{"compound": "amorphous Ga-Zn-O with Ga:Zn = 1:5", "system": "O vacancy (charge +1; the missing O was bonded to 1 Ga and 2 Zn; nearest metals Zn at 1.5 Å, Zn at 1.8 Å, Ga at 2.9 Å, Zn at 3.0 Å and Zn at 3.5 Å)", "method": "LAK on r2SCAN geometries", "remark": "not checked against measurements; a learned potential made the glass; it may ionize in a larger cell; this form is never the stable one in HSE06", "rms width of the whole ESR spectrum from In, Ga and H hyperfine coupling [mT]": 7.3, "rms width of the whole ESR spectrum from In, Ga and H hyperfine coupling with the dominant nucleus omitted [mT]": 2.8, "spin participation ratio (as a fraction of a cell of about 150 atoms)": 0.054}
{"compound": "gaseous methyltrioxorhenium (ReO3Me)", "system": "Re atom (bonded to 3 O and C), isolated molecule", "method": "r2SCAN on r2SCAN+rVV10 geometries", "atoms-in-molecules (AIM) charge on Re in the ground state [e]": 2.36, "Bader charge of Re with the core hole (hole charge included) [e]": 1.96}